DFT results

DFT-HSE06 predicts that the Mg–F complex (Mg_Zn–Fᵢ) in monoclinic InGaZnO₄ [P2/m, No. 10] (Ga and Zn ordered in rows, charge 0, spin 1/2, about C1 symmetry, nucleus: In with 6 O at 2.16 to 2.23 Å, 5.09 Å from the atom with the most spin) (remark: a lower, rearranged state exists; the isotropic part lacks core polarization) has a smallest-magnitude principal value of the ¹¹⁵In hyperfine tensor of -6.32 MHz, an A(¹¹⁵In) principal value (second largest in magnitude) of -6.54 MHz and a principal ¹¹⁵In hyperfine coupling constant of largest magnitude of -6.85 MHz.